Calculated properties

1. La1 Ni1 Rh1 Zn1 (space group R3m, rhombohedral): DFT (r2SCAN) mean Bader basin volume V_Bader of La 22.8 Å3, mean Bader basin volume V_Bader of Ni 16.3 Å3, mean Bader basin volume V_Bader of Rh 21.6 Å3, mean Bader basin volume V_Bader of Zn 16.0 Å3
2. Cr2 Ge1 S6 Tl2 (space group C2/m, monoclinic): DFT (r2SCAN) mean Bader basin volume V_Bader of Tl 29.7 Å3, mean Bader basin volume V_Bader of Cr 9.7 Å3, mean Bader basin volume V_Bader of Ge 10.8 Å3, mean Bader basin volume V_Bader of S 24.8 Å3
3. B2 Cu1 Ni8 (space group C2/m, monoclinic): DFT (r2SCAN) mean Bader basin volume V_Bader of Ni 10.4 Å3, mean Bader basin volume V_Bader of Cu 11.0 Å3, mean Bader basin volume V_Bader of B 7.0 Å3
4. Cd1 F6 Na2 Sr1 (space group P2_1/c, monoclinic): DFT (r2SCAN) mean Bader basin volume V_Bader of Na 8.8 Å3, mean Bader basin volume V_Bader of Sr 17.4 Å3, mean Bader basin volume V_Bader of Cd 14.5 Å3, mean Bader basin volume V_Bader of F 16.9 Å3
5. Al13 Mg7 (space group P-3m1, trigonal): DFT (r2SCAN) mean Bader basin volume V_Bader of Mg 7.4 Å3, mean Bader basin volume V_Bader of Al 25.0 Å3
6. CaSbSe2F (space group P4/nmm): r2SCAN+rVV10 mean Bader basin volume V_Bader of Ca 12.8 Å3, mean Bader basin volume V_Bader of Sb 22.7 Å3, mean Bader basin volume V_Bader of Se 31.8 Å3, mean Bader basin volume V_Bader of F 13.1 Å3
7. CaY2Au (space group Cmcm): DFT (r2SCAN) mean Bader basin volume V_Bader of Ca 17.3 Å3, mean Bader basin volume V_Bader of Y 30.0 Å3, mean Bader basin volume V_Bader of Au 42.8 Å3
8. NiPtCu (space group Imm2): DFT (r2SCAN) mean Bader basin volume V_Bader of Ni 10.6 Å3, mean Bader basin volume V_Bader of Pt 17.0 Å3, mean Bader basin volume V_Bader of Cu 10.5 Å3
9. Sr2FeTiO6 (space group Fm-3m): r2SCAN+U mean Bader basin volume V_Bader of Sr 15.3 Å3, mean Bader basin volume V_Bader of Fe 6.7 Å3, mean Bader basin volume V_Bader of Ti 6.6 Å3, mean Bader basin volume V_Bader of O 12.2 Å3
10. C10H9BrO5 (space group P-1): r2SCAN+rVV10 mean Bader basin volume V_Bader of C 8.2 Å3, mean Bader basin volume V_Bader of H 5.9 Å3, mean Bader basin volume V_Bader of O 14.4 Å3, mean Bader basin volume V_Bader of Br 31.5 Å3
11. Al4 Ni1 Sc1 (space group Cmcm, orthorhombic): DFT (r2SCAN) mean Bader basin volume V_Bader of Sc 12.0 Å3, mean Bader basin volume V_Bader of Ni 28.0 Å3, mean Bader basin volume V_Bader of Al 14.0 Å3
12. Mo2FePt (space group P4/mmm): DFT (r2SCAN) mean Bader basin volume V_Bader of Mo 14.0 Å3, mean Bader basin volume V_Bader of Fe 11.8 Å3, mean Bader basin volume V_Bader of Pt 17.4 Å3
13. Bi1 Se6 Sn3 (space group P2_1/m, monoclinic): r2SCAN+rVV10 mean Bader basin volume V_Bader of Bi 25.1 Å3, mean Bader basin volume V_Bader of Sn 20.8 Å3, mean Bader basin volume V_Bader of Se 31.3 Å3
14. Sr2MgIn4Al3 (space group P-4m2): DFT (r2SCAN) mean Bader basin volume V_Bader of Sr 21.3 Å3, mean Bader basin volume V_Bader of Mg 8.2 Å3, mean Bader basin volume V_Bader of In 36.0 Å3, mean Bader basin volume V_Bader of Al 20.8 Å3
15. YAuSe2 (space group Pmn21): r2SCAN+rVV10 mean Bader basin volume V_Bader of Y 15.4 Å3, mean Bader basin volume V_Bader of Au 25.7 Å3, mean Bader basin volume V_Bader of Se 29.3 Å3
16. La1 Li1 Pb1 Se3 (space group P2_1/m, monoclinic): r2SCAN+rVV10 mean Bader basin volume V_Bader of Li 3.6 Å3, mean Bader basin volume V_Bader of Pb 25.8 Å3, mean Bader basin volume V_Bader of La 22.5 Å3, mean Bader basin volume V_Bader of Se 36.1 Å3